Simulation summary

With r2SCAN, we obtain for CaCu3Co2Ge2O12 (space group Pn-3, no. 201) a maximum on-site magnetic moment of 0.53 μ_B, a saturation magnetic polarisation Js of 0.06 T, an absolute spin polarisation at the Fermi level of 70 % and a min(E_non-FM) − EFM of 123.7 meV per magnetic atom.
Calculations on GeIr2O7 (space group P21/c) with r2SCAN+rVV10 yield a maximum on-site magnetic moment of 0.30 μ_B, a saturation magnetic polarisation Js of 0.00 T, an absolute spin polarisation at the Fermi level of 0.00 % and a min(E_non-FM) − EFM of -11 meV per magnetic atom.
With r2SCAN, we obtain for V2Cr3Si (space group P-3m1) a maximum on-site magnetic moment of 2.22 μ_B, a saturation magnetic polarisation Js of 0.60 T and an absolute spin polarisation at the Fermi level of 49 %.
With r2SCAN+rVV10, we obtain for VHBr (space group Pmmn, no. 59) a maximum on-site magnetic moment of 1.73 μ_B, a saturation magnetic polarisation Js of 0.00 T and a min(E_non-FM) − EFM of -271 meV per magnetic atom.
With r2SCAN, we obtain for Er2LuC2 (space group P3m1) (remark: 4f moments left out) a maximum on-site magnetic moment of 0.05 μ_B and a saturation magnetic polarisation Js of 0.00 T.
With r2SCAN, we obtain for CrRu3O8 (space group Cmmm) a maximum on-site magnetic moment of 2.02 μ_B, a saturation magnetic polarisation Js of 0.04 T, an absolute spin polarisation at the Fermi level of 20 % and a min(E_non-FM) − EFM of -77 meV per magnetic atom.
Calculations on antiperovskite Co3SnC with PBEsol yield a maximum on-site magnetic moment of 0.47 μ_B, a saturation magnetic polarisation Js of 0.31 T, an absolute spin polarisation at the Fermi level of 19 % and a min(E_non-FM) − EFM of 11 meV per magnetic atom.
With r2SCAN+rVV10, we obtain for Ba2Zn2Be2Mn2As2Te5 (space group I-4m2) a maximum on-site magnetic moment of 3.93 μ_B, a saturation magnetic polarisation Js of 0.00 T and a min(E_non-FM) − EFM of -451 meV per magnetic atom.